With ωB97M-V/SMD//B3LYP-D4, we obtain for the second activated complex formed as HF splits the silicon–oxygen bond of Si(OH)<sub>3</sub>-OSi(OH)<sub>3</sub> (a cluster mimicking SiO<sub>2</sub>) in aqueous solution (3 further explicit waters, etchant at 1 mol/L, associative path; at this point: H transfer) a Wiberg bond order (WBO) of the silicon–oxygen bond to the leaving group of 0.42, an IAO charge on the central Si atom of 1.92 e and a charge of the departing O atom in the intrinsic atomic orbital basis of -0.92 e.
With ωB97M-V/SMD//B3LYP-D4, we obtain for the second transition state in the aqueous cleavage of the Si-O bond of SiH(SiH3)2-OH (a cluster model of silicon) by F⁻ (3 further explicit waters, etchant at 1 mol/L, associative path; at this point: Si-O breaks and 2 H transfers) a Wiberg bond order (WBO) of the silicon–oxygen bond to the leaving group of 0.14, an IAO charge on the central Si atom of 0.72 e and a charge of the departing O atom in the intrinsic atomic orbital basis of -0.76 e.
With ωB97M-V/SMD//B3LYP-D4, we obtain for the second intermediate along the pathway by which HF breaks the Si–O bond of Si(OSiH<sub>3</sub>)<sub>2</sub>(OH)-OSiH<sub>3</sub> (a cluster representing SiO<sub>2</sub>) in water (3 further explicit waters, etchant at 1 mol/L, associative path; at this point: adduct) a Wiberg bond order (WBO) of the silicon–oxygen bond to the leaving group of 0.35, an IAO charge on the central Si atom of 1.93 e, a charge of the departing O atom in the intrinsic atomic orbital basis of -0.85 e and a Si–F Wiberg index for the newly created bond of 0.53.
With ωB97M-V/SMD//B3LYP-D4, we obtain for the second transition state in the aqueous cleavage of the Si-O bond of Si(NH2)3-OSiH3 (a cluster model of silicon oxynitride) by water (3 further explicit waters, in pure water, associative path; at this point: 2 H transfers) a Wiberg bond order (WBO) of the silicon–oxygen bond to the leaving group of 0.59, an IAO charge on the central Si atom of 1.76 e and a charge of the departing O atom in the intrinsic atomic orbital basis of -1.04 e.
With ωB97M-V/SMD//B3LYP-D4, we obtain for the second intermediate in the aqueous cleavage of the Si-O bond of Si(OSiH3)2(CH3)-OSiH3 (a cluster model of a low-k organosilicate) by water (helped by H2PO4⁻) (3 further explicit waters, etchant at 1 mol/L, associative path; at this point: adduct) a Wiberg bond order (WBO) of the silicon–oxygen bond to the leaving group of 0.44, an IAO charge on the central Si atom of 1.74 e and a charge of the departing O atom in the intrinsic atomic orbital basis of -0.98 e.
Calculations on the second transition state in the aqueous cleavage of the Si-O bond of Si(OH)3-OCH3 (a cluster model of deposited SiO2) by water (3 further explicit waters, in pure water, associative path; at this point: 3 H transfers) with ωB97M-V/SMD//B3LYP-D4 yield a Wiberg bond order (WBO) of the silicon–oxygen bond to the leaving group of 0.55, an IAO charge on the central Si atom of 1.87 e and a charge of the departing O atom in the intrinsic atomic orbital basis of -0.74 e.
Calculations on the intermediate in the aqueous cleavage of the Si-O bond of Si(OH)3-OPO(OH)2 (a cluster model of phosphosilicate glass) by HF2⁻ (3 further explicit waters, etchant at 1 mol/L, associative path; at this point: adduct) with ωB97M-V/SMD//B3LYP-D4 yield a Wiberg bond order (WBO) of the silicon–oxygen bond to the leaving group of 0.48, an IAO charge on the central Si atom of 1.92 e, a charge of the departing O atom in the intrinsic atomic orbital basis of -0.98 e and a Si–F Wiberg index for the newly created bond of 0.49.
With ωB97M-V/SMD//B3LYP-D4, we obtain for the first transition state in the aqueous cleavage of the Si-O bond of SiF2-O in the ring SiF2O(SiH2O)4 (a cluster model of SiO2) by H3PO4 (3 further explicit waters, etchant at 1 mol/L, associative path; at this point: Si-O forms) a Wiberg bond order (WBO) of the silicon–oxygen bond to the leaving group of 0.74, an IAO charge on the central Si atom of 2.00 e, a charge of the departing O atom in the intrinsic atomic orbital basis of -1.00 e and a Wiberg bond index of the forming Si–O bond of 0.23.
With ωB97M-V/SMD//B3LYP-D4, we obtain for the first intermediate in the cleavage of the Si–O bond of the SiO<sub>2</sub> cluster model Si(OSiH<sub>3</sub>)(OH)<sub>2</sub>-OSiH<sub>3</sub> by HF in aqueous solution (2 further explicit waters, etchant at 1 mol/L, associative path; at this point: adduct) a Wiberg bond order (WBO) of the silicon–oxygen bond to the leaving group of 0.48, an IAO charge on the central Si atom of 1.91 e, a charge of the departing O atom in the intrinsic atomic orbital basis of -0.96 e and a Si–F Wiberg index for the newly created bond of 0.48.
With ωB97M-V/SMD//B3LYP-D4, we obtain for the second transition state in the aqueous cleavage of the Si-O bond of SiF3-OSO2OH (a cluster model of SiO2 in sulfuric acid) by H3PO4 (3 further explicit waters, etchant at 1 mol/L, associative path; at this point: Si-O forms) a Wiberg bond order (WBO) of the silicon–oxygen bond to the leaving group of 0.50, an IAO charge on the central Si atom of 2.02 e, a charge of the departing O atom in the intrinsic atomic orbital basis of -0.95 e and a Wiberg bond index of the forming Si–O bond of 0.04.
With ωB97M-V/SMD//B3LYP-D4, we obtain for the first transition state in the aqueous cleavage of the Si-O bond of Si(OCH2CH3)3-OCH2CH3 by water (3 further explicit waters, in pure water, associative path; at this point: Si-O forms and 3 H transfers) a Wiberg bond order (WBO) of the silicon–oxygen bond to the leaving group of 0.55, an IAO charge on the central Si atom of 1.84 e, a charge of the departing O atom in the intrinsic atomic orbital basis of -0.73 e and a Wiberg bond index of the forming Si–O bond of 0.56.
With ωB97M-V/SMD//B3LYP-D4, we obtain for the second transition state (TS2) on the pathway in which HF<sub>2</sub>⁻ attacks Si(OSiH<sub>3</sub>)<sub>3</sub>-OSiH<sub>3</sub> (a cluster representing SiO<sub>2</sub>) in water and breaks its Si–O bond (3 further explicit waters, etchant at 1 mol/L, associative path; at this point: H transfer) (remark: the vibrations don't confirm a saddle) a Wiberg bond order (WBO) of the silicon–oxygen bond to the leaving group of 0.43, an IAO charge on the central Si atom of 1.90 e and a charge of the departing O atom in the intrinsic atomic orbital basis of -0.90 e.
With ωB97M-V/SMD//B3LYP-D4, we obtain for the second intermediate in the aqueous cleavage of the Si-O bond of Si(OH)F2-OSiH3 (a cluster model of SiO2) by acid hydrolysis with H3O⁺ (3 further explicit waters, etchant at 1 mol/L, associative path; at this point: adduct) a Wiberg bond order (WBO) of the silicon–oxygen bond to the leaving group of 0.41, an IAO charge on the central Si atom of 2.01 e and a charge of the departing O atom in the intrinsic atomic orbital basis of -0.84 e.
Calculations on the intermediate in the aqueous cleavage of the Si-O bond of Si(OH)3-OZr(OH)3 (a cluster model of a silicate of Zr) by HF (3 further explicit waters, etchant at 1 mol/L, associative path; at this point: adduct) with ωB97M-V/SMD//B3LYP-D4 yield a Wiberg bond order (WBO) of the silicon–oxygen bond to the leaving group of 0.46, an IAO charge on the central Si atom of 1.91 e, a charge of the departing O atom in the intrinsic atomic orbital basis of -0.84 e and a Si–F Wiberg index for the newly created bond of 0.50.
Calculations on the second intermediate in the aqueous cleavage of the Si-O bond of SiF3-OGe(OH)3 (a cluster model of SiGe's oxide) by F⁻ (3 further explicit waters, etchant at 1 mol/L, associative path; at this point: adduct) with ωB97M-V/SMD//B3LYP-D4 yield a Wiberg bond order (WBO) of the silicon–oxygen bond to the leaving group of 0.56, an IAO charge on the central Si atom of 1.98 e and a charge of the departing O atom in the intrinsic atomic orbital basis of -0.97 e.
With ωB97M-V/SMD//B3LYP-D4, we obtain for the first transition state in the aqueous cleavage of the Si-O bond of Si(OSiH3)2(SiH3)-OSiH3 (a cluster model of silicon's native oxide) by acid hydrolysis with H3O⁺ (3 further explicit waters, etchant at 1 mol/L, associative path; at this point: Si-O forms and H transfer) a Wiberg bond order (WBO) of the silicon–oxygen bond to the leaving group of 0.44, an IAO charge on the central Si atom of 1.46 e, a charge of the departing O atom in the intrinsic atomic orbital basis of -0.88 e and a Wiberg bond index of the forming Si–O bond of 0.32.
With ωB97M-V/SMD//B3LYP-D4, we obtain for the intermediate in the aqueous cleavage of the Si-O bond of Si(OH)2F-OSi(OH)3 (a cluster model of SiO2) by HO2⁻ (keeping its O-O bond) (3 further explicit waters, etchant at 1 mol/L, associative path; at this point: adduct) a Wiberg bond order (WBO) of the silicon–oxygen bond to the leaving group of 0.65, an IAO charge on the central Si atom of 1.91 e and a charge of the departing O atom in the intrinsic atomic orbital basis of -1.02 e.
With ωB97M-V/SMD//B3LYP-D4, we obtain for the second intermediate in the aqueous cleavage of the Si-O bond of SiF3-OSi(OH)3 (a cluster model of SiO2) by HF with H3O⁺ (3 further explicit waters, etchant at 1 mol/L, its parts already together, associative path; at this point: adduct) a Wiberg bond order (WBO) of the silicon–oxygen bond to the leaving group of 0.51, an IAO charge on the central Si atom of 1.99 e and a charge of the departing O atom in the intrinsic atomic orbital basis of -0.99 e.
Calculations on the first intermediate in the aqueous cleavage of the Si-O bond of Si(CH(CH3)2)(OH)2-OSiH3 (a cluster model of a low-k film or a silane's monolayer) by HF (3 further explicit waters, etchant at 1 mol/L, associative path; at this point: adduct) with ωB97M-V/SMD//B3LYP-D4 yield a Wiberg bond order (WBO) of the silicon–oxygen bond to the leaving group of 0.47, an IAO charge on the central Si atom of 1.80 e, a charge of the departing O atom in the intrinsic atomic orbital basis of -0.98 e and a Si–F Wiberg index for the newly created bond of 0.45.
Calculations on the second transition state in the aqueous cleavage of the Si-O bond of Si(OH)3-OSiF3 (a cluster model of SiO2) by acid hydrolysis with H3O⁺ (3 further explicit waters, etchant at 1 mol/L, associative path; at this point: Si-O breaks and H transfer) with ωB97M-V/SMD//B3LYP-D4 yield a Wiberg bond order (WBO) of the silicon–oxygen bond to the leaving group of 0.34, an IAO charge on the central Si atom of 1.91 e and a charge of the departing O atom in the intrinsic atomic orbital basis of -0.91 e.
With ωB97M-V/SMD//B3LYP-D4, we obtain for the third transition state in the aqueous cleavage of the Si-O bond of Si(OH)3-OAl(OH)3⁻ (a cluster model of a silicate of Al) by acid hydrolysis with H3O⁺ (3 further explicit waters, etchant at 1 mol/L, associative path; at this point: Si-O breaks and H transfer) a Wiberg bond order (WBO) of the silicon–oxygen bond to the leaving group of 0.34, an IAO charge on the central Si atom of 1.88 e and a charge of the departing O atom in the intrinsic atomic orbital basis of -0.87 e.
Calculations on the first intermediate in the aqueous cleavage of the Si-O bond of Si(OSiH3)3-OH (a cluster model of SiO2) by HF2⁻ with NH4⁺ (3 further explicit waters, etchant at 1 mol/L, its parts already together, associative path; at this point: adduct) with ωB97M-V/SMD//B3LYP-D4 yield a Wiberg bond order (WBO) of the silicon–oxygen bond to the leaving group of 0.72, an IAO charge on the central Si atom of 1.89 e, a charge of the departing O atom in the intrinsic atomic orbital basis of -0.90 e and a Si–F Wiberg index for the newly created bond of 0.46.
Calculations on TS1 for Si–O bond cleavage in Si(OSiH<sub>3</sub>)(OH)<sub>2</sub>-OSiH<sub>3</sub> (SiO<sub>2</sub> cluster model) by aqueous H<sub>2</sub>PO<sub>4</sub>⁻ (3 further explicit waters, etchant at 1 mol/L, associative path; at this point: Si-O forms) with ωB97M-V/SMD//B3LYP-D4 yield a Wiberg bond order (WBO) of the silicon–oxygen bond to the leaving group of 0.64, an IAO charge on the central Si atom of 1.87 e, a charge of the departing O atom in the intrinsic atomic orbital basis of -1.00 e and a Wiberg bond index of the forming Si–O bond of 0.28.
With ωB97M-V/SMD//B3LYP-D4, we obtain for the fourth transition state in the aqueous cleavage of the Si-O bond of Si(OH)2-O in the ring Si(OH)2O(SiH2O)4 (a cluster model of SiO2) by water (3 further explicit waters, in pure water, associative path; at this point: Si-O breaks) a Wiberg bond order (WBO) of the silicon–oxygen bond to the leaving group of 0.23, an IAO charge on the central Si atom of 1.90 e and a charge of the departing O atom in the intrinsic atomic orbital basis of -0.86 e.
Calculations on the third transition state in the aqueous cleavage of the Si-O bond of Si(NH2)3-OSiH3 (a cluster model of silicon oxynitride) by HF (3 further explicit waters, etchant at 1 mol/L, associative path; at this point: Si-F forms) with ωB97M-V/SMD//B3LYP-D4 yield a Wiberg bond order (WBO) of the silicon–oxygen bond to the leaving group of 0.67, an IAO charge on the central Si atom of 1.80 e, a charge of the departing O atom in the intrinsic atomic orbital basis of -1.01 e and a Wiberg bond index of the forming Si–F bond of 0.10.
With ωB97M-V/SMD//B3LYP-D4, we obtain for the second intermediate in the aqueous cleavage of the Si-O bond of Si(OH)3-OGa(OH)2(H2O) (a cluster model of a silicate of Ga) by HF2⁻ (3 further explicit waters, etchant at 1 mol/L, associative path; at this point: adduct) a Wiberg bond order (WBO) of the silicon–oxygen bond to the leaving group of 0.46, an IAO charge on the central Si atom of 1.92 e, a charge of the departing O atom in the intrinsic atomic orbital basis of -0.84 e and a Si–F Wiberg index for the newly created bond of 0.50.
Calculations on the second transition state in the aqueous cleavage of the Si-O bond of SiF3-OSi(OH)2F (a cluster model of SiO2) by acid hydrolysis with H3O⁺ (3 further explicit waters, etchant at 1 mol/L, associative path; at this point: 2 H transfers) with ωB97M-V/SMD//B3LYP-D4 yield a Wiberg bond order (WBO) of the silicon–oxygen bond to the leaving group of 0.66, an IAO charge on the central Si atom of 2.05 e and a charge of the departing O atom in the intrinsic atomic orbital basis of -1.02 e.
Calculations on the first intermediate in the aqueous cleavage of the Si-O bond of Si(OSiH3)F2-OSiH3 (a cluster model of SiO2) by water (3 further explicit waters, in pure water, associative path; at this point: adduct) with ωB97M-V/SMD//B3LYP-D4 yield a Wiberg bond order (WBO) of the silicon–oxygen bond to the leaving group of 0.70, an IAO charge on the central Si atom of 1.97 e and a charge of the departing O atom in the intrinsic atomic orbital basis of -1.02 e.
Calculations on the third transition state in the aqueous cleavage of the Si-O bond of SiF3-OSi(NH2)3 (a cluster model of silicon oxynitride) by water (helped by H3PO4) (3 further explicit waters, etchant at 1 mol/L, associative path; at this point: H transfer) with ωB97M-V/SMD//B3LYP-D4 yield a Wiberg bond order (WBO) of the silicon–oxygen bond to the leaving group of 0.51, an IAO charge on the central Si atom of 1.95 e and a charge of the departing O atom in the intrinsic atomic orbital basis of -1.00 e.
Calculations on the second intermediate in the aqueous cleavage of the Si-O bond of Si(OSiH3)(OH)2-OSiH3 (a cluster model of SiO2) by water (helped by H3PO4) (3 further explicit waters, etchant at 1 mol/L, associative path; at this point: adduct) with ωB97M-V/SMD//B3LYP-D4 yield a Wiberg bond order (WBO) of the silicon–oxygen bond to the leaving group of 0.50, an IAO charge on the central Si atom of 1.86 e and a charge of the departing O atom in the intrinsic atomic orbital basis of -0.99 e.
With ωB97M-V/SMD//B3LYP-D4, we obtain for the first transition state in the aqueous cleavage of the Si-O bond of Si(OH)2F-OSi(OH)3 (a cluster model of SiO2) by water (helped by acetic acid) (3 further explicit waters, etchant at 1 mol/L, associative path; at this point: Si-O forms) a Wiberg bond order (WBO) of the silicon–oxygen bond to the leaving group of 0.73, an IAO charge on the central Si atom of 1.96 e, a charge of the departing O atom in the intrinsic atomic orbital basis of -1.02 e and a Wiberg bond index of the forming Si–O bond of 0.20.
With ωB97M-V/SMD//B3LYP-D4, we obtain for the first transition state in the aqueous cleavage of the Si-O bond of Si(CH3)(OH)2-OSiH3 (a cluster model of a low-k organosilicate) by HF (3 further explicit waters, etchant at 1 mol/L, associative path; at this point: Si-F forms and H transfer) a Wiberg bond order (WBO) of the silicon–oxygen bond to the leaving group of 0.62, an IAO charge on the central Si atom of 1.81 e, a charge of the departing O atom in the intrinsic atomic orbital basis of -1.04 e and a Wiberg bond index of the forming Si–F bond of 0.23.